Computed values

Crystal & Functional & Remark & Interface separation energy [J m⁻²] \\
\hline
ThP(100)/PbCl$_2$(100) junction & r²SCAN+rVV10 & this method failed a lab check: work of separation & 0.93 \\